Simulation summary

## Au3Si4P4H in P3m1
r²SCAN results
bulk modulus K: 62 GPa

## ordered Hg0.5Zn0.5BeTe2 in P-4m2
r²SCAN+rVV10 results
V/N: 26.7 Å³ per atom

## Ti3Ga3Na4O12I in P-43n
r²SCAN results
shear modulus G: 17 GPa
Young modulus: 46 GPa

## SnIn2Cu2S5 in P1
a switching path (energies and Berry phases in r²SCAN+rVV10) results
intrinsic coercive field: 62.4 MV/cm

## BeB2O4 in I-4, temperature: 300
Boltzmann equation in PET-MAD, on a structure that the potential relaxed and DFT didn't results
mean phonon thermal conductivity κph at room temperature from the Peierls-Boltzmann equation with a learned interatomic potential: 142.57 W/m-K
lattice contribution to the thermal conductivity at room temperature, maximum over all directions (Boltzmann transport, machine-learnt potential): 160.47 W/m-K
min. principal κL (300 K, BTE, MLIP): 133.62 W/m-K
ratio of maximum to minimum directional lattice thermal conductivity at room temperature from the Boltzmann transport equation with a machine learning interatomic potential: 1.20
average isotopically pure lattice thermal conductivity at room temperature (BTE, machine-learning potential): 147.84 W/m-K
mode-averaged relative phonon linewidth ⟨Γ/ω⟩ (MLFF + BTE, 300 K): 0.21 %

## Al2ZnSiN4 in Pmc21
r²SCAN results
net magnetization: 0.00 Bohr magnetons per atom

## InCdAgS3 in Cm
HSE06 results
calculated lowest direct bandgap: 1.26 eV

## ZnScHo(100) surface in Pnma
PBEsol results
E_surf: 1.36 J m⁻²

## HfAl2MgN4 in Pc
HSEsol results
calculated energy gap: 4.79 eV

## SnK2Cs3P3 in P21/c, temperature: 300
r²SCAN+rVV10 results
c-axis lattice thermal conductivity at room temperature from the Boltzmann transport equation with r2SCAN: 0.44 W/m-K

## Ni2Er3Sb3O14 in C2, temperature: 300
r²SCAN+U results
remark: without scattering by spins
largest principal value of the r2SCAN+U BTE lattice thermal conductivity tensor at room temperature: 3.05 W/m-K
average lattice thermal conductivity of the isotopically pure crystal at room temperature (BTE, r2SCAN+U): 2.69 W/m-K
r2SCAN+U phonon thermal conductivity in the a direction at room temperature from Boltzmann transport theory: 2.98 W/m-K
r2SCAN+U phonon thermal conductivity in the b direction at room temperature from the Boltzmann transport equation: 2.36 W/m-K
phonon thermal conductivity in the c direction at room temperature from the BTE with r2SCAN+U force constants: 2.97 W/m-K

## Al6PtPd2 in P-3m1
r²SCAN results
mass density: 6.14 g/cm^3
ΔE vs. competing phases: 30 meV per atom
cohesive energy per atom: 4.68 eV atom⁻¹
total density of states (TDOS) at EF: 0.37 per eV per atom

## Al6Tl4K4Si6O24ClF in P23
r²SCAN results
calculated energy gap: 4.95 eV

## HfV(BO3)2 in R-3
r²SCAN+U results
bulk modulus K: 161 GPa

## CuTeCl5 in P-1
strained cells' levels (r²SCAN, without spin-orbit coupling) results
CBM deformation potential E_def: 2.2 eV

## InTl3Sb2Te2Se4 in C2/m
r²SCAN results
net magnetization: 0.00 Bohr magnetons per atom